First-principles data

We ran r2SCAN-D4//ωB97X-D3(BJ) on the gas-phase dissociative ionization e⁻ + As(SiMe3)Cl2 → AsCl2 + SiMe3⁺ + 2 e⁻ (remark: not checked against measurements) and found that its thermochemical threshold E_th(0 K) is 8.86 eV.
When the gas-phase dissociative ionization e⁻ + CoCp(C2H4)2 → Co(C2H4)2 + Cp⁺ + 2 e⁻ is calculated with PBE0-D3(BJ)//ωB97X-D3(BJ) (remark: not checked against measurements; the double hybrid and the other functionals disagree), the thermochemical threshold E_th(0 K) is 10.89 eV.
When the gas-phase ion-pair formation e⁻ + ZrCp(NMe2) → ZrCp⁺ + NMe2⁻ + e⁻ is calculated with ωB97M-V//ωB97X-D3(BJ) (remark: not checked against measurements), the thermochemical threshold E_th(0 K) is 8.69 eV.
When the gas-phase dissociative electron attachment e⁻ + B(vinyl)Cl2 → BCl2⁻ + C2H3 is calculated with r2SCAN-D4//ωB97X-D3(BJ) (remark: not checked against measurements), the thermochemical threshold E_th(0 K) is 3.53 eV.